Simulation summary

Compound; Space group; System; Functional; Result
ZrInSeS; R3m; (11-20) surface, 3.6 Å film; GGA-PBEsol; work function 4.45 eV
RbBeI3; C2/m, monoclinic; -; GGA-PBEsol; calculated minimum vertical band gap 3.897 eV